{"formula": "Ba3Si6O12N2", "sg": "P-3", "case": "holes", "xc": "r²SCAN with spin–orbit coupling", "Seebeck coefficient at 600 K and a carrier concentration of 1e+18 cm⁻³ [uV/K]": 758, "Seebeck coefficient at 600 K and a carrier concentration of 1e+19 cm⁻³ [uV/K]": 560, "Seebeck coefficient at 600 K and a carrier concentration of 1e+20 cm⁻³ [uV/K]": 363, "Seebeck coefficient at 600 K and a carrier concentration of 1e+21 cm⁻³ [uV/K]": 170}
{"formula": "Al3BN4", "sg": "Cm", "case": "holes", "xc": "r²SCAN with spin–orbit coupling", "Seebeck coefficient at 600 K and a carrier concentration of 1e+18 cm⁻³ [uV/K]": 741, "Seebeck coefficient at 600 K and a carrier concentration of 1e+19 cm⁻³ [uV/K]": 543, "Seebeck coefficient at 600 K and a carrier concentration of 1e+20 cm⁻³ [uV/K]": 349, "Seebeck coefficient at 600 K and a carrier concentration of 1e+21 cm⁻³ [uV/K]": 179}